1. TiO (space group P-62m), Pt substituting for Ti (6-fold site), 1 in 18: HSE06 hybrid DFT density of states within about 0.4 eV of the Fermi energy 0.152 states/eV per atom
2. Ca2ZnGa3Al4 (space group P-4m2), neutral Al-on-Ga antisite (4-fold site), 30-atom cell: vdW-DF2 density of states within about 0.4 eV of the Fermi energy 0.261 states/eV per atom